Simulation summary

Compound & Symmetry & System & Functional & Remark & Result \\
\hline
Ba2AgSb & Fm-3m & +0.5% biaxial strain in the (110) plane & DFT (PBE) & - & elastic strain energy 0.275 meV atom⁻¹; average of the two in-plane principal stresses (tension taken as positive) 0.278 GPa \\
Al1 Ga1 O3 & R$\bar{3}$ & (0001) in-plane biaxial strain of +3%, no out-of-plane cell relaxation & DFT (PBEsol) & doubtful & elastic strain energy 27.32 meV atom⁻¹ \\
corundum-type In$_{2}$O$_{3}$ & R$\bar{3}$c & +3.6% (0001) biaxial strain & LAK & - & elastic strain energy 29.90 meV atom⁻¹; average of the two in-plane principal stresses (tension taken as positive) 10.61 GPa \\
Co1 Ni1 Pt2 Si4 & Pm & +4.5% (001) biaxial strain & PET-OMat-S (machine-learned potential) & - & elastic strain energy 44.15 meV atom⁻¹; average of the two in-plane principal stresses (tension taken as positive) 10.60 GPa \\
ordered Mg$_{0.5}$Zn$_{0.5}$O & P3m1 & (0001) in-plane biaxial strain of +2%, no out-of-plane cell relaxation & PET-OMat-S (machine-learned potential) & - & elastic strain energy 8.421 meV atom⁻¹; average of the two in-plane principal stresses (tension taken as positive) 5.281 GPa \\
C2 Ti1 V1 W1 & R3m & +2.4% (0001) biaxial strain & PET-MAD-S 1.6 (machine-learned potential) & - & elastic strain energy 16.53 meV atom⁻¹; average of the two in-plane principal stresses (tension taken as positive) 9.787 GPa \\
Br1 Cl2 Na3 & I4/mmm & +1% (110) biaxial strain & PW91 & - & elastic strain energy 0.638 meV atom⁻¹; average of the two in-plane principal stresses (tension taken as positive) 0.427 GPa \\
K2PdCl4 & P4/mmm & +0.75% biaxial strain in the (001) plane & r2SCAN meta-GGA & - & elastic strain energy 0.153 meV atom⁻¹; average of the two in-plane principal stresses (tension taken as positive) 0.245 GPa \\
As1 Nb1 O5 & P4/nmm & +2% axial strain along [110] at fixed cross-section & DFT (PBE) & - & elastic strain energy 2.795 meV atom⁻¹; longitudinal stress in uniaxial tension (+) or compression (−) 3.709 GPa \\
O6 Sn1 Sr2 Ti1 & I4/m & -1% (100) biaxial strain & PET-MAD-S 1.6 (machine-learned potential) & - & elastic strain energy 2.771 meV atom⁻¹; average of the two in-plane principal stresses (tension taken as positive) -3.578 GPa \\
α-quartz SiO$_{2}$ & - & -1% (0001) biaxial strain & DFT (PBE) & - & elastic strain energy 1.004 meV atom⁻¹; average of the two in-plane principal stresses (tension taken as positive) -0.793 GPa \\
Cs2SnI6 & Fm-3m & +1% uniaxial strain along [001] & DFT-LDA & - & elastic strain energy 0.064 meV atom⁻¹; longitudinal stress in uniaxial tension (+) or compression (−) 0.085 GPa \\
Hf2 N7 Ti5 & Immm & -2.4% (001) biaxial strain & PET-OMAD-S (machine-learned potential) & - & elastic strain energy 18.78 meV atom⁻¹; average of the two in-plane principal stresses (tension taken as positive) -13.22 GPa \\
spinel MgRh2O4 & Fd-3m & -3% uniaxial strain along [001], other dimensions held & PET-OMat-S (machine-learned potential) & - & elastic strain energy 7.275 meV atom⁻¹; longitudinal stress in uniaxial tension (+) or compression (−) -6.757 GPa \\
ordered Hg$_{0.5}$Zn$_{0.5}$Te & P$\bar{4}$m2 & -3% (110) biaxial strain & Stillinger-Weber (force field) & - & elastic strain energy 10.07 meV atom⁻¹; average of the two in-plane principal stresses (tension taken as positive) -1.817 GPa \\
tetragonal SrSnO$_{3}$ & - & +3% (100) biaxial strain & SevenNet-l3i5 (machine-learned potential) & - & elastic strain energy 19.17 meV atom⁻¹; average of the two in-plane principal stresses (tension taken as positive) 7.092 GPa \\
ordered Sn$_{0.5}$Si$_{4.5}$C & Cm & under uniaxial strain of -2% in the [010] direction & DFT-LDA & doubtful & elastic strain energy 3.691 meV atom⁻¹ \\
ordered Ge$_{0.25}$Si$_{0.75}$O$_{2}$ & P2/m & under uniaxial strain of -2.4% in the [100] direction & rigid-ion Morse (force field) & - & elastic strain energy 5.752 meV atom⁻¹; longitudinal stress in uniaxial tension (+) or compression (−) -9.107 GPa \\
3R-MoS$_{2}$ & - & under uniaxial strain of +1% in the [0001] direction & DFT-LDA & - & elastic strain energy 0.301 meV atom⁻¹; longitudinal stress in uniaxial tension (+) or compression (−) 0.556 GPa \\
ordered WS$_{0.5}$Se$_{1.5}$ & P3m1 & +1.5% axial strain along [1$\bar{1}$00] at fixed cross-section & r²SCAN+rVV10 & - & elastic strain energy 2.860 meV atom⁻¹; longitudinal stress in uniaxial tension (+) or compression (−) 3.087 GPa \\
thortveitite-type Sc$_{2}$Si$_{2}$O$_{7}$ & - & +2% (001) biaxial strain & rigid-ion Morse (force field) & - & elastic strain energy 6.462 meV atom⁻¹; average of the two in-plane principal stresses (tension taken as positive) 4.277 GPa \\
Hf1 O8 Ti2 V1 & Cmmm & under uniaxial strain of +0.8% in the [100] direction & SevenNet-0 (machine-learned potential) & - & elastic strain energy 0.693 meV atom⁻¹; longitudinal stress in uniaxial tension (+) or compression (−) 2.472 GPa \\
Pd2 Pt1 & I4/mmm & +2% axial strain along [100] at fixed cross-section & SevenNet-0 (machine-learned potential) & - & elastic strain energy 5.104 meV atom⁻¹; longitudinal stress in uniaxial tension (+) or compression (−) 5.010 GPa \\
O6 Si2 Zr1 & C222 & under uniaxial strain of -2% in the [010] direction & rigid-ion Morse (force field) & - & elastic strain energy 1.239 meV atom⁻¹; longitudinal stress in uniaxial tension (+) or compression (−) -1.070 GPa \\